DFT results

α-cristobalite SiO2(101) with 4.9 Si-H per nm², surface Si atom (bonded to H and 3 O; 0.5 Å below the surface's top heavy atom; one of 4 alike) by PBEsol ΔSCF on r²SCAN+rVV10 geometries (remark: its lab check passed, but had no case like this) => Si 2p3/2 BE (vs. E_vac, one-point calibration to experiment) 107.81 eV, silicon 2p3/2 core-electron binding energy shift (ΔCEBE) from the same level in the substrate -0.33 eV
Cu adatom on Al-terminated θ-CuAl2(110), lowest-energy surface reconstruction found within the (1×1) cell by PBEsol + transition-state theory with r²SCAN vibrations (remark: the same calculation in r2SCAN missed its lab check on pure metals' adatoms) => decimal logarithm of the defect diffusivity in cm²/s for surface migration across [1-11] at 300 °C -8.1, log₁₀ δD (surface mass transport, cm³/s, 100 °C, across [1-11], stoichiometric) -26.9, log₁₀ δD (surface mass transport, cm³/s, 300 °C, across [1-11], stoichiometric) -21.2, log₁₀ δD (surface mass transport, cm³/s, 400 °C, across [1-11], stoichiometric) -19.6
an antiparallel bilayer of HfS2 sliding from AbC AcB to AbC BaC stacking, under a vertical pressure of 8 GPa, sites lettered from the bottom, anions in capitals by optB86b-vdW (remark: the same calculation in r2SCAN+rVV10 missed its lab check; sensitive to the choice of valence shells) => shear DW width (FK model) 2.22 nm
baddeleyite-type HfO2, yttrium replacing hafnium (Y_Hf), N↑ − N↓ equivalent to 2 μB at q = +1 and 1 μB at q = 0 by DD-r²SCAN (remark: the same atoms are lower as another defect) => mass-weighted atomic displacement between the relaxed +1 and 0 charge states 3.58 amu^½ Å, largest single-atom relaxation between charge states +1 and 0 0.17 Å
NH2/NH-terminated β-Si3N4(0001) (6.0 NH2/nm², 6.0 NH/nm²), etch step (*N)2(*NH)Si(OH) + HCl(g) → (*N)2(*NH)SiCl + H2O(g) (HCl replacing OH), 1.50 nm² supercell by r²SCAN+rVV10 => highest occupied eigenvalue of the reacted slab, referenced to the vacuum level, with no gas-phase products present -4.51 eV, lowest unoccupied energy level of the slab relative to vacuum after the reaction step and removal of any gaseous product -0.60 eV, post-reaction outward dipole of the simulation cell minus that of the pre-reaction surface (any gas-phase product excluded) -0.02 e Å
SiO2 on the polar faces of 4H-SiC (model 3), Si atom (bonded to 4 C at 1.83 to 1.89 Å; 1.8 Å from the defect's centre; 1.4 Å into the 4H-SiC from the interface at the C face (000-1) of 4H-SiC) at a C dangling bond (backed by three Si) (charge 0; spin moment 1 μB; 1.0 Å into the 4H-SiC from the interface at the C face (000-1) of 4H-SiC) in a stack by r²SCAN ΔSCF on HSE06 geometries (remark: atoms' shifts narrowly missed their lab check; one small model of the interface; the mean of any spin-split line; the frozen core made Si's shifts 12% too large in test molecules) => Si 2p core-level shift relative to the mean binding energy inside defect-free 4H-SiC -0.23 eV
Ru (P6_3/mmc, no. 194), free-standing (0001) nanofilm (thickness 1.07 nm), 5-atomic-layer slab, ordered Cl adsorption on the top side at a coverage of 7.9 × 10¹⁴ atoms/cm², conduction along [11-20] at 300 K by PBEsol on rescaled r²SCAN geometries (remark: not checked against measurements; the adsorbed atoms are so close that they probably repel and overlap) => ballistic conductance normalised to width 18.9 G₀/nm, Sharvin conductance per unit cross section G_Sh/A 1.38 ×10¹⁵ S/m², ballistic G/A as a fraction of the bulk value 0.938, electrical conductivity normalized to the bulk value for the same constant relaxation time 0.658, ballistic conductance normalised by that of the bare film for the same transport direction 0.763
the transition state for diffusion of H into the Co/Si-terminated CoSi2(110) surface, 1.2 H atoms/nm², between its most stable site up to 2.15 Å deep and that 2.15 to 4.3 Å deep by rev-vdW-DF2 => frequency ν of the softer of the two H vibrations perpendicular to the diffusion path, host held fixed 1261 1/cm, higher frequency of the two H modes orthogonal to the reaction coordinate in a rigid host 1398 1/cm
e + SiH2(OH) → OH + SiH2+ + 2e (dissociative ionization, gas phase) by PBE0-D3(BJ)//ωB97X-D3(BJ) (remark: not checked against measurements) => 0 K thermochemical threshold energy 13.25 eV
diamond-cubic Ge, carbon in an interstitial position (C_i), ground-state structure at each charge state q by HSE06 => relaxation volume in charge state +1 with the Fermi level at the valence band maximum 14.4 Å^3, relaxation volume ΔV_rel of the +1 charge state, Fermi energy at the conduction band edge 22.5 Å^3, (dE_f/dε_∥)_min over orientations, (001) biaxial strain, tension positive, q = +1, E_F = E_VBM -152 meV/%, (dE_f/dε_∥)_max over orientations, (001) biaxial strain, tension positive, q = +1, E_F = E_VBM 51 meV/%, strain sensitivity of the defect formation energy under [110] uniaxial tensile stress, signed minimum over orientations (q = +1, Fermi level at VBM) -74 meV/%, max. dE_f/dε over orientations (uniaxial stress ∥ [110], tensile ε > 0, q = +1, E_F = E_VBM) 75 meV/%
polar orthorhombic (Pca21) HfO2 with Ce on 12.5% of the cation sites, with the dopants filling adjacent cation planes in turn, normal to the polar phase's b axis, stress-free, Hf28Ce4O64 cell, uniform polarization reversal with oxygen crossing the cation planes, through Pbcm by r²SCAN+rVV10 (remark: this method missed its lab check; real films switch at far lower fields) => ideal coercive field from the steepest point of the switching energy profile, forward 15.8 MV/cm, E_c,int from the path's maximum slope, backward direction 15.8 MV/cm
hydroxylated m-ZrO2(-111), bridging OH coverage 4.5 nm⁻², reaction O-[C3H9Si]* + HfCl4 → O-HfCl3* + [C3H9Si]Cl at a full inhibitor layer of (dimethylamino)trimethylsilane (bound by SiMe3(NMe2) + H* → SiC3H9* + C2H7N; 3.0 per nm²), 1.33 nm² surface unit cell by r²SCAN+rVV10 (remark: not checked against measurements) => reaction energy from the separated reactants to the adsorbed products -0.65 eV, overall reaction energy, separated reactants to separated products -0.94 eV
process e⁻ + SnH2(OH) → SnH2 + OH⁻ (dissociative attachment, gas phase) by r²SCAN-D4//ωB97X-D3(BJ) (remark: not checked against measurements) => 0 K thermochemical threshold energy 1.24 eV
CH2NC(CH3)NC* dissociation to CHNC(CH3)NC* + H* on the CoSi(100) surface exposing both Co and Si by r²SCAN+rVV10//rev-vdW-DF2 (remark: not checked against measurements; the slab's lower magnetic state isn't used) => energy change of the surface reaction, each species adsorbed on its own 0.35 eV
WC-type TaN by TASK (remark: not checked against measurements) => resistivity–mean free path product for transport along a, constant-λ approximation 223 ×10⁻¹⁶ Ω m², (ρ₀λ)_c, constant mean free path 435 ×10⁻¹⁶ Ω m², directionally averaged resistivity–mean free path product, constant-λ approximation 266 ×10⁻¹⁶ Ω m²
intermetallic Al3Sc (Pm-3m, no. 221), randomly distributed substitutional Sc on Al sites, concentration 16% on the aluminum sublattice, 12.0 per 100 sites overall by PBEsol => root mean square deviation (RMSD) of atomic positions from the lattice sites 0.10 Å, largest principal strain against the perfect crystal at equal volume (in any cell, uncertain by up to 2 points) 0.2 %
decomposition of surface-bound Ta(CH3)Cl to surface-bound TaCl and CH3 on silicon-terminated TaSi2(10-12) by harmonic transition-state theory on optB88-vdW//rev-vdW-DF2 (remark: the same calculation in rev-vdW-DF2 missed its lab check on barriers) => 200 °C forward rate constant, log10(k/s⁻¹) 8.1, 300 °C forward rate constant, log10(k/s⁻¹) 9.0, 400 °C forward rate constant, log10(k/s⁻¹) 9.6, log10 of the backward rate constant in site⁻¹ s⁻¹ at 300 °C and unit coverages 5.1
Ti(CH3CH(CH3)O)4 adsorbed on Si-terminated C54-TiSi2(111) by detailed balance with unit sticking on optB88-vdW//rev-vdW-DF2 (remark: the same calculation in rev-vdW-DF2 missed its lab check on binding energies) => log10 of the rate constant for desorption in s⁻¹ at 200 °C 0.1, log10 of the rate constant for desorption in s⁻¹ at 300 °C 3.7, log10 of the rate constant for desorption in s⁻¹ at 400 °C 6.3
gas-phase dissociative electron attachment e⁻ + n-C3F7OCH3 → CH3OCFCF2CF3⁻ + F, parent molecule: heptafluoropropyl methyl ether by PBE0-D3(BJ)//ωB97X-D3(BJ) (remark: not checked against measurements) => 0 K thermochemical threshold energy 3.60 eV
the reaction Ir(cyclo[C(CH2)CHCHCHCH])(chd)* → Ir(chd)* + cyclo[C(CH2)CHCHCHCH]* on Ir(111), chd: 1,3-cyclohexadiene by harmonic transition-state theory on rev-vdW-DF2 (remark: this method missed its lab check on barriers) => 200 °C forward rate constant, log10(k/s⁻¹) 10.1, 300 °C forward rate constant, log10(k/s⁻¹) 10.7, 400 °C forward rate constant, log10(k/s⁻¹) 11.1, log10 of the backward rate constant in site⁻¹ s⁻¹ at 300 °C and unit coverages 4.1
CH2CCHC(CH2)OH* → CH2CCHC(CH2)O* + H* on Mo(111) by RPBE//rev-vdW-DF2 (remark: not checked against measurements) => energy change of the surface reaction, each species adsorbed on its own -1.30 eV
hydrogenated amorphous silicon, with 10% H (modelled as H12Si108), one H2 molecule, at one cell's bottleneck, centred 2.23 Å from the nearest atom of the undisturbed glass, closest contact H to Si 2.25 Å, at the transition state by r²SCAN+rVV10 (remark: a learned potential made the glass; for the intact gas, which may also react with the glass; the gas only turns or shifts at the saddle; the barrier is only a lower bound for its path) => molecular Bader charge -0.14 e, intramolecular bond length 0.766 Å, max. glass-atom displacement 0.40 Å, E_strain (glass) 0.30 eV
Sc-doped m-HfO2 (P21/c), 18.8 cat% Sc, with 4.69% compensating O vacancies, fully relaxed, single Hf26Sc6O61 SQS by LDA (remark: not checked against measurements) => short lattice constant of the pseudocubic cell 5.074 Å, intermediate pseudo-cubic cell parameter 5.109 Å, longest pseudocubic lattice parameter 5.209 Å
hexafluoroacetylacetone (enol) adsorbed on fluorinated wurtzite ZnO(10-10), with 11.9 F per nm², undissociated, 0.75 molecules/nm² by r²SCAN+rVV10 (remark: the surface is metastable, as it has a lower form; at best metastable, as a reacted form is lower in r2SCAN+rVV10; a bond of the surface opens) => adsorbate net charge from Bader analysis 0.04 e, adsorption-induced vacuum level shift -0.86 eV
an O vacancy near the interface of amorphous SiO2 on amorphous InGaZnO4, 2.2 Å into the amorphous InGaZnO4 from interface 2, total charge 0, reaction: the O vacancy + H2 → 2 H on its cations by HSE06 (remark: one path at one site in one model; not checked against measurements) => formation energy of the initial state from the neutral site and gas-phase H2 0.70 eV, saddle-point energy relative to the neutral site and H2 at infinite separation 1.60 eV
gas-phase dissociation SnMe2I → SnMe2 + I by ωB97M-V//ωB97X-D3(BJ) (remark: not checked against measurements) => bond dissociation energy at 0 K 1.76 eV
amorphous In2O3, In atom (neighbours O at 2.16, 2.16, 2.17 and 2.17 Å; nearest metal In at 3.14 Å; 1.96 Å from the defect) with the most spin in its sphere at an O vacancy (charge +1; the missing O was bonded to 3 In; nearest metals In at 2.0 Å, In at 2.1 Å, In at 2.5 Å, In at 3.4 Å and In at 3.7 Å) by HSE06 on r²SCAN geometries (remark: not checked against measurements; a learned potential made the glass; this method's Ga and In couplings were 30 to 70% too small in two measured radicals; the isotropic part lacks core polarization; this form is never the stable one in HSE06) => a_iso(¹¹⁵In) 2079 MHz, principal value of A(¹¹⁵In) with the smallest magnitude 2007 MHz, ¹¹⁵In hyperfine coupling tensor principal component (intermediate in magnitude) 2009 MHz, ¹¹⁵In hyperfine interaction along the principal axis of strongest coupling 2220 MHz
isolated hydrogen adatom on an unsupported 2H-MoSe2 monolayer by r²SCAN+rVV10 (remark: the same atoms are lower as another defect; not checked against measurements) => binding energy of the free neutral atom to the sheet (positive if bound) 0.61 eV
isolated neutral Ti–Re atom pair, best candidate found for the electronic ground state by scalar-relativistic r²SCAN => energy of the HOMO with the atoms 1.3 Å apart -3.27 eV, energy of the HOMO with the atoms 1.4 Å apart -3.51 eV, energy of the HOMO with the atoms 1.5 Å apart -3.82 eV, energy of the HOMO with the atoms 1.6 Å apart -3.73 eV, energy of the HOMO with the atoms 1.8 Å apart -4.10 eV, energy of the HOMO with the atoms 2 Å apart -3.46 eV
TiF/Al3Ti(110) (Al-terminated) by rev-vdW-DF2 (remark: this method missed its lab check) => formation energy E_f with respect to solid titanium and gaseous HF and H2 -1.55 eV
wurtzite AlN with Zn on 8.33% of the cation sites and Ta on 4.17% of the cation sites, stress-free, one quasi-random Al42Zn4Ta2N48 cell by r²SCAN+rVV10 => mass density 3.951 g/cm³, effective polar phonon frequency for E ⊥ c 648 1/cm, c-axis effective polar phonon wavenumber 589 1/cm
H interstitial in amorphous In-Zn-O (In:Zn = 1:2), simulation cell of 156 atoms, sample ID 6 by HSE06 + transition-state theory with r²SCAN prefactors (remark: a learned potential made the glass; the activation energy is too high, to judge by measurements) => activation energy of the defect diffusion coefficient, charge +1, 100–400 °C 1.25 eV, log10 D_0 (cm²/s), q = +1, 100–400 °C -0.6